Simulation summary

crystal	symmetry	system	theory	remark	result
CoNi2AgAl4	P4/mmm	neutral Ag vacancy, 32-atom cell	LDA	-	density of states within about 0.4 eV of the Fermi level 0.485 states/eV per atom; spin polarisation near the Fermi level -10.01 %; largest spin moment on one atom 0.534 μB
HfTi$_{3}$VN$_{5}$	R3m	-	r2SCAN	doubtful: a missing or small moment may come from starting with too little spin, or none	lattice constant a 3.034 Å; lattice constant c 36.73 Å
Mg$_{3}$BN$_{3}$ (magnesium boron nitride)	P4/mmm	point defect $\mathrm{Sr_{Mg}}$ (4-fold site), 1 in every 12 substituted	HSE06	-	calculated widest gap near the Fermi level 0.416 eV; calculated gap between filled and empty levels 0.416 eV
ScMnGe	I4/mmm	(001) surface plane, film 13.4 angstroms in thickness	HSE06	doubtful: the cells may be in different spin or electronic states, so their differences needn't come from the stated change	density of states within about 0.2 eV of the Fermi level 0.422 states/eV per atom; spin polarisation near the Fermi level -3.64 %; largest spin moment on one atom 3.616 μB
Nb2Sn3S6Se4	Cm	-	MACE-MPA-0+D3(BJ) (machine-learned potential)	-	formation energy -0.64 eV per atom
Ba$_{3}$CaRu$_{2}$O$_{9}$	P6$_{3}$/mmc	point defect $\mathrm{Cl_{O}}$ (next to 1 Ru), 1 in every 18 substituted	PBEsol	not the ground state	substitution energy 1.16 eV
LaPd$_{2}$Rh$_{2}$Hg	Imm2	-	MACE-MPA-0 (machine-learned potential)	-	formation energy -0.45 eV per atom
TaTe$_{2}$H	R3m	point defect $\mathrm{Bi_{Te}}$ (site 2 of 2), 1 in every 32 substituted	r2SCAN+D3(BJ)-ATM	-	substitution energy 1.83 eV
Pd$_{12}$CuSn$_{3}$	P4/mmm	neutral point defect $\mathrm{Cu_{Sn}}$ (site 2 of 2), 32-atom supercell, elemental reference states	r2SCAN	-	formation energy 1.77 eV
Th$_{3}$As$_{4}$	I$\bar{4}$3d	point defect $\mathrm{Ge_{As}}$, 1 in every 16 substituted	r2SCAN	-	reflectance at 589 nm 42.60 %; refractive index at 589 nm 4.120; extinction coefficient at 589 nm 1.580; refractive index at 193 nm 1.763; extinction coefficient at 193 nm 2.628
BaMgIn$_{2}$Ga$_{2}$	P$\bar{3}$m1	-	PBEsol	-	volume 25.2 Å³ per atom
Mg$_{2}$Cd$_{3}$STe$_{4}$	R3m	(11$\bar{2}$0) surface plane, film 6.7 angstroms in thickness	r2SCAN	-	surface energy 0.32 J/m²
HfTiAuCu	P4mm	(110) surface plane, film 11.6 angstroms in thickness	HISS	doubtful: it includes the strain energy of another functional's geometry	surface energy 1.88 J/m²
TaIrZn$_{2}$	F$\bar{4}$3m	(110) surface plane, film 6.5 angstroms in thickness	r2SCAN	-	mean distance to the nearest neighbour 2.559 Å; distance between the film's outermost nuclei 5.374 Å; shortest distance between two atoms 2.516 Å
CsRbSn$_{2}$O$_{3}$	R$\bar{3}$m	point defect $\mathrm{S_{O}}$, 1 in every 12 substituted	PBEsol	-	calculated widest gap near the Fermi level 0.880 eV; calculated gap between filled and empty levels 0.880 eV
Rh$_{2}$As$_{2}$TeSe	P2$_{1}$	-	BEEF-vdW	-	shear modulus (Hill average) 69.72 GPa; Young's modulus (Hill average) 173.2 GPa; highest zone-centre vibration of the computed cell 248.8 cm⁻¹; Poisson's ratio (Hill average) 0.242; longitudinal speed of sound in a polycrystal 5.080 km/s; transverse speed of sound in a polycrystal 2.963 km/s
NbSe$_{2}$ (niobium diselenide)	P6$_{3}$/mmc	point defect $\mathrm{Si_{Se}}$ (site 2 of 2), 1 in every 32 substituted	HSE06+D3(BJ)	-	density of states within about 0.4 eV of the Fermi level 0.457 states/eV per atom
InBNP	Cm	(010) surface, 7.5 Å film	PBEsol	-	calculated band gap 0.59 eV
Sr$_{2}$RhPt$_{3}$Si$_{4}$	P$\bar{4}$m2	neutral point defect $\mathrm{Pt_{i}}$, 30-atom host supercell	r2SCAN+SOC	-	density of states within about 0.4 eV of the Fermi level 0.428 states/eV per atom
SrCO3	Ama2	Ge substituting for C, 1 in 6	HSE06	doubtful: the cell isn't fully relaxed	calculated widest gap near the Fermi level 5.694 eV; calculated gap between filled and empty levels 5.694 eV
NaCaVO4	Cmcm	W substituting for V, 1 in 4	r2SCAN+D3(BJ)	-	calculated widest gap near the Fermi level 3.778 eV; calculated gap between filled and empty levels 0.000 eV
Ta$_{3}$W$_{3}$C$_{2}$N$_{4}$	P3m1	point defect $\mathrm{Cl_{N}}$ (site 3 of 4), 1 in every 16 substituted	HSE06	-	density of states within about 0.4 eV of the Fermi level 0.192 states/eV per atom
SnZrCl$_{6}$	R$\bar{3}$	point defect $\mathrm{Cu_{Sn}}$, 1 in every 4 substituted	PBEsol	doubtful	calculated widest gap near the Fermi level 1.871 eV
Ga2ScAl3N4P2	Cm	-	HSE06	-	calculated band gap 0.81 eV